WNb$_6$Pd (space group No. 139) by PET-MAD-S 1.6 (machine-learned potential) (remark: without LO-TO splitting) -> maximum zone-center phonon frequency (no LO-TO splitting) 213 1/cm
K$_3$SbTe$_3$ (space group No. 160) by MGGAC -> calculated band gap E$_g$ 1.54 eV